Task: estimate the LAK result for Hg5CdMg2S8 (space group I-42m, No. 121) (remark: doubtful: it includes the strain energy of another functional's geometry).
Answer: mixing enthalpy with respect to P-4m2 MgCd3S4 and P-4m2 MgHg3S4 1.121 meV atom⁻¹